Computed values

crystal, symmetry, theory, remark, formation enthalpy [eV per atom]
Pb2Nb2O7, No. 36, LDA, doubtful: it includes the strain energy of another functional's geometry, -2.42
Ga2Te5, No. 87, PET-MAD-S 1.6+D3(BJ) (machine-learned potential), -, -0.30
V5Ru3, No. 65, HSE06, -, -0.47
MgHgZn3Se5, No. 160, MACE-MPA-0 (machine-learned potential), -, -0.71
NbRuSi, P-6m2, PET-OMAD-S (machine-learned potential), -, -0.59
La3CoSn, Pm-3m, SevenNet-l3i5 (machine-learned potential), -, -0.48
Li12BiSb3, No. 221, MACE-MPA-0 (machine-learned potential), -, -0.61
W4C3, No. 139, r²SCAN, -, 0.11
Y2Ir2Cu, Immm, N12, -, -0.58
Sr2RuRhFe2Si4, No. 21, MACE-MPA-0 (machine-learned potential), -, -0.56
AgLiTe, No. 62, r2SCAN+SOC, -, -0.57
YGa2AlN4, No. 6, AM05, doubtful: it includes the strain energy of another functional's geometry, -1.02